tetragonal rutile SnO₂, Y(Sn) center, total spin moment of 1 μB in the 0 charge state and 0 μB in the -1 charge state; DD-r²SCAN + one-dimensional multiphonon theory with HSE06 coupling (remark: from an extrapolated curve; near or past the s-wave limit, so it only shows fast capture; such values missed their lab check badly, and real capture can be far faster); direct multiphonon hole capture cross-section at 300 K, charge state -1 1.9e-12 cm²